Computed values

DD-PBE0 on r2SCAN geometries run on interstitially incorporated Cu in amorphous Zn2SiO4, net charge +2, mean of the cells (remark: not checked against measurements; a learned potential made the glass; a lower path may be missing) finished: Em (10 Å, from lowest-energy site) = 2.36 eV
PBEsol on r2SCAN geometries run on added Sc atom in a-SiCN:H (H content 39 at.%), net charge +1, mean of the cells (remark: not checked against measurements; the glass is a bond-switching model; an electronic state is unsure) finished: Em (10 Å, from lowest-energy site) = 3.75 eV
r2SCAN+rVV10 on r2SCAN geometries run on added magnesium atom in amorphous SiO2 of normal density made by bond switching, net charge +2, mean of the cells (remark: not checked against measurements; the glass is a bond-switching model) finished: Em (10 Å, from lowest-energy site) = 1.18 eV
DD-PBE0 on r2SCAN geometries run on interstitially incorporated In in amorphous InGaZnO4, net charge +3, mean of the cells (remark: not checked against measurements; a learned potential made the glass; a lower path may be missing) finished: Em (10 Å, from lowest-energy site) = 3.00 eV
r2SCAN+rVV10 on r2SCAN geometries run on interstitial Ru atom in OSG (SiCOH) with two methyl groups per three Si atoms, net charge +1, mean of the cells (remark: not checked against measurements; the glass is a bond-switching model) finished: Em (10 Å, from lowest-energy site) = 0.72 eV
DD-PBE0 on r2SCAN geometries run on an extra Mg atom in amorphous AlN, charge +2, mean over cells (remark: not checked against measurements; a learned potential made the glass) finished: Em (10 Å, from lowest-energy site) = 2.76 eV
PBEsol on r2SCAN geometries run on single In interstitial in amorphous SiO2 containing one OH group for every six Si atoms, net charge +1, mean of the cells (remark: not checked against measurements; the glass is a bond-switching model) finished: Em (10 Å, from lowest-energy site) = 0.91 eV
DD-PBE0 on r2SCAN geometries run on isolated Mo atom dissolved in a-SiOC (9% C, no H), net charge 0, mean of the cells (remark: not checked against measurements; the glass is a bond-switching model) finished: Em (10 Å, from lowest-energy site) = 3.29 eV